First-principles data

With PBEsol, we obtain for Re18SeN5 (R3) (far pair) a shortest Se–Se distance of 5.684 Å.

With r2SCAN+D3(BJ), we obtain for ordered In3Te3.5Se0.5 (C2/m) (pair in the close arrangement) a shortest Se–Se distance of 4.208 Å.